Y2NbIr3 (P6_3/mmc), Ta_Nb, 1 in every 6 substituted | r2SCAN | a-axis lattice constant 5.610 angstrom | lattice parameter c 8.247 angstrom | average distance from the dopant site to its 6 nearest neighbors 2.650 angstrom | relative change in volume per atom 0.001 %
Cs2PtCl2Br2 (Pmm2), Vac_Br⁰, 28-atom supercell, elemental reference states | PBEsol | formation energy E_f 2.74 eV
Sr2Rh5Ge4 (Fmmm), Vac_Ge⁰, supercell of 33 atoms | r²SCAN+SOC | N(E) within ~0.4 eV of EF 0.367 states/eV per atom
HgZn4Se3Te2 (C2) | HSE06 | atomic volume 26.5 Å3/atom
Pd2P (P31m), Zn_Pd (11-fold site), 1 in every 18 substituted | PBEsol | substitution energy 0.87 eV
BiAs3Se6 (P2_1/m), (010) slab, 3.8 Å thick film | r2SCAN | electron affinity (EA) 3.87 eV
TiRh5Zn2 (I4/mmm) | LDA | N(E) within ~0.2 eV of EF 0.580 states/eV per atom
MnFe2Ga (Immm), (010) slab, 8.0 Å thick film | HSE06 (remark: doubtful) | work function 4.36 eV
lead dioxide (PbO2) (Pnma), (100) slab, 8.1 Å thick film | HSEsol+SOC (remark: doubtful: it includes the strain energy of another functional's geometry) | surface formation energy 0.64 J/m2
ordered RhNiAs0.5P0.5 (P4mm), Ir_Rh (next to 1 P), 1 in every 8 substituted | PBEsol | substitution energy 0.87 eV
TiSn3S6Se2 (C2), Sb_Se, 1 in every 4 substituted | r2SCAN | a-axis lattice constant 12.75 angstrom | b 7.503 angstrom | lattice parameter c 7.271 angstrom | relative change in volume per atom 1.590 %
ZrTaCr2O8 (Cmmm), Vac_O⁰ (next to 2 Cr and 1 Zr), 24-atom supercell, elemental reference states | PBEsol | formation energy E_f 3.66 eV